Calculated properties

Calculations on Be_B–v_N in BN in F-43m (charge +1, spin 1/2, about C3v symmetry, nucleus: B with 4 N at 1.55 to 1.60 Å, 2.4 Å from the atom with the most spin, mean of 6 alike) with r2SCAN on HSE06 geometries (remark: in a test radical the isotropic part was over 25% off the all-electron value) yield an isotropic ¹¹B hyperfine coupling constant of 5.61 MHz and a ¹¹B anisotropic hyperfine constant b (A∥ = a + 2b) of 0.91 MHz.

With DD-PBE0 on HSE06 geometries, we obtain for B_Si–P_Si in hafnon (HfSiO4) (charge +1, spin 1/2, about Cs symmetry, nucleus: B with 4 O at 1.45 to 1.62 Å, part of the defect, 1.62 Å from the atom with the most spin) an isotropic ¹¹B hyperfine coupling constant of -13.8 MHz, a ¹¹B anisotropic hyperfine constant b (A∥ = a + 2b) of 2.99 MHz, a boron-11 quadrupole coupling constant (QCC) of 1.72 MHz and a spin density integrated over the atom's Voronoi cell of -0.014 electrons.